| Crystal | Space group | System | Method | Theoretical E$_{gap}$ [eV] |
|---|---|---|---|---|
| YCo4Ga | F-43m | -3% uniaxial strain along [001] | PBEsol | 0.0 |
| Ag4Sn2S2TeSe3 | P1 | - | HSE06 | 0.8 |